{"formula": "orthorhombic V2Mn3O8", "case": "600 K", "xc": "r2SCAN+U", "phonon frequency below which 50% of the heat is carried [1/cm]": 62, "phonon frequency below which 90% of the heat is carried [1/cm]": 173}
{"formula": "fluoborite (Mg3BO3F3)", "case": "n-type carriers", "xc": "HSE06 + spin-orbit coupling", "maximum PF/τ at room temperature [×10¹⁰ W/(m K² s)]": 3.0, "maximum PF/τ at 600 K [×10¹⁰ W/(m K² s)]": 8.4, "maximum PF/τ at 900 K [×10¹⁰ W/(m K² s)]": 15}
{"formula": "ordered PbZr0.5Ti0.5O3", "sg": "Cm", "xc": "r²SCAN", "maximum polar-mode LO frequency ω_LO [1/cm]": 722}
{"formula": "double perovskite YSr2SbO6", "case": "n-type carriers", "xc": "HSE06 + spin-orbit coupling", "max. power factor/τ (Seebeck magnitude ≥ 100 μV/K, T = 300 K) [×10¹⁰ W/(m K² s)]": 2.7, "max. power factor/τ (Seebeck magnitude ≥ 100 μV/K, T = 600 K) [×10¹⁰ W/(m K² s)]": 19}